crystal & theory & remark & result \\
\hline
one K atom on free-standing monolayer 1H-TaS2 with one Ta vacancy & rev-vdW-DF2 & not checked against measurements & energy barrier for passing through the monolayer from the landing site 2.05 eV; through-sheet diffusion barrier from the deepest site 2.23 eV \\
h-BN monolayer, free-standing, with a 21.8° tilt grain boundary of 5- and 7-membered rings with like-atom N-N bonds, and one Bi atom & HSE06+rVV10 on r2SCAN+rVV10 geometries & not checked against measurements; assumes that the spin changes freely & out-of-plane diffusion barrier across the sheet from the top side, from the landing site 5.60 eV; through-sheet diffusion barrier from below, starting at the landing site 5.59 eV \\
single Mo atom on unsupported pristine monolayer hexagonal BN at 2% equibiaxial tensile strain & r2SCAN+rVV10 & not checked against measurements; assumes that the spin changes freely & energy barrier for passing through the monolayer from the landing site 5.54 eV \\
lone K atom on a free-standing graphene membrane with a 21.8° tilt grain boundary consisting of pentagons and heptagons & rev-vdW-DF2 on r2SCAN+rVV10 geometries & not checked against measurements & energy barrier for passing through the monolayer from the landing site 13.15 eV \\
single Cu atom on suspended 1H-MoS$_2$ monolayer with three S-column vacancies surrounding a single ring & RPBE on r2SCAN+rVV10 geometries & not checked against measurements; leaving the opening costs more & energy barrier for passing through the monolayer from the landing site 1.71 eV \\
isolated Zn atom on defective free-standing ML 1H-WSe$_2$ (one V_Se, upper Se sublayer) & HSE06+rVV10 on r2SCAN+rVV10 geometries & not checked against measurements; a trap on the path costs more to leave & out-of-plane diffusion barrier across the sheet from the top side, from the landing site 3.61 eV; through-sheet diffusion barrier from below, starting at the landing site 3.49 eV \\
one W atom on unsupported 1H-MoS$_2$ monolayer at 4% biaxial tensile strain with a closest pair of S vacancies split between the two faces & r2SCAN+rVV10 & not checked against measurements; assumes that the spin changes freely & energy barrier for passing through the monolayer from the landing site 1.79 eV \\
Zn adatom on suspended graphene containing a divacancy (DV) & rev-vdW-DF2 on r2SCAN+rVV10 geometries & not checked against measurements; a trap on the path costs more to leave & energy barrier for passing through the monolayer from the landing site 0.68 eV \\
Ca single atom on pristine 1H-phase MoTe$_2$ monolayer, free-standing & r2SCAN+rVV10 & not checked against measurements; assumes that the spin changes freely & energy barrier for passing through the monolayer from the landing site 1.90 eV \\
Ru adatom on a free-standing 1H-MoTe$_2$ monolayer with a V_Te2 column vacancy (top and bottom Te of the same column missing) & RPBE on r2SCAN+rVV10 geometries & not checked against measurements; assumes that the spin changes freely; leaving the opening costs more & energy barrier for passing through the monolayer from the landing site 0.53 eV \\
one K atom on free-standing monolayer 1H-WSe2 with a vacancy of one W and three of its Se neighbours (cut from the upper face) & RPBE on r2SCAN+rVV10 geometries & not checked against measurements & out-of-plane diffusion barrier across the sheet from the top side, from the landing site 2.48 eV; through-sheet diffusion barrier from below, starting at the landing site 2.44 eV \\
one Sc atom on freestanding graphene containing a 55-77 Stone-Wales defect & HSE06+rVV10 on r2SCAN+rVV10 geometries & not checked against measurements & energy barrier for passing through the monolayer from the landing site 4.81 eV \\
isolated W atom on defective free-standing ML 1H-MoTe$_2$ (one V_Te, upper Te sublayer) & HSE06+rVV10 on r2SCAN+rVV10 geometries & not checked against measurements; from below, a trap on the path costs more to leave; assumes that the spin changes freely; this method shows no barrier at that structure & through-sheet diffusion barrier from below, starting at the landing site -0.21 eV \\
single Mo atom on freestanding 1T-ZrS$_2$ monolayer with one S vacancy in the top S layer & r2SCAN+rVV10 & not checked against measurements; the top is a crossing of two electronic states; assumes that the spin changes freely & out-of-plane diffusion barrier across the sheet from the top side, from the landing site 1.88 eV; through-sheet diffusion barrier from below, starting at the landing site 2.67 eV \\
one Bi atom on free-standing monolayer 1H-TaS2 with two S vacancies, one in each face and as close as they can be & rev-vdW-DF2 & not checked against measurements & energy barrier for passing through the monolayer from the landing site 2.07 eV \\
one V atom on free-standing monolayer h-BN with a four-atom hole (one N and its three neighbours) whose 6 rim atoms each carry one H & rev-vdW-DF2 on r2SCAN+rVV10 geometries & not checked against measurements & energy barrier for passing through the monolayer from the landing site 0.90 eV \\
Mg adatom on suspended graphene with a double vacancy in which 4 of the edge carbons are substituted by O & rev-vdW-DF2 on r2SCAN+rVV10 geometries & not checked against measurements; the top is a crossing of two electronic states; may not be converged; leaving the opening costs more & energy barrier for passing through the monolayer from the landing site 0.16 eV \\
one W atom on free-standing monolayer 1H-WSe2 with one Se vacancy in the upper face & RPBE on r2SCAN+rVV10 geometries & not checked against measurements; from below, a trap on the path costs more to leave; assumes that the spin changes freely & out-of-plane diffusion barrier across the sheet from the top side, from the landing site 3.64 eV; through-sheet diffusion barrier from below, starting at the landing site 0.39 eV \\
single Ti atom on freestanding monolayer 1H-MoS$_2$ with one Mo and its six coordinating S atoms removed & r2SCAN+rVV10 & not checked against measurements; the top is a crossing of two electronic states; the empty opening is metastable; assumes that the spin changes freely; leaving the opening costs more & energy barrier for passing through the monolayer from the landing site 0.24 eV \\
one sodium atom on free-standing graphene with a six-atom hole (one ring) whose 6 rim atoms are replaced by oxygen & r2SCAN+rVV10 & not checked against measurements; the atom falls into the opening, which then holds it; leaving the opening costs more & energy barrier for passing through the monolayer from the landing site 0.00 eV \\
single Ru atom on freestanding monolayer 1H-WS$_2$ with one W and its six coordinating S atoms removed & r2SCAN+rVV10 & not checked against measurements; the empty opening is metastable; the atom falls into the opening, which then holds it; leaving the opening costs more & energy barrier for passing through the monolayer from the landing site 0.00 eV \\
Ni adatom on a free-standing 1H-MoS$_2$ monolayer with a V_S2 column vacancy (top and bottom S of the same column missing) & r2SCAN+rVV10 & not checked against measurements; the top is a crossing of two electronic states; assumes that the spin changes freely & energy barrier for passing through the monolayer from the landing site 2.20 eV \\
Zn adatom on free-standing 1H-TaS$_2$ monolayer with a Ta monovacancy & rev-vdW-DF2 & not checked against measurements; a trap on the path costs more to leave; leaving the opening costs more & energy barrier for passing through the monolayer from the landing site 0.16 eV \\
one Sr atom on defect-free freestanding single-layer 1T-PtS$_2$ & rev-vdW-DF2 on r2SCAN+rVV10 geometries & not checked against measurements; assumes that the spin changes freely & energy barrier for passing through the monolayer from the landing site 3.52 eV; through-sheet diffusion barrier from the deepest site 3.68 eV \\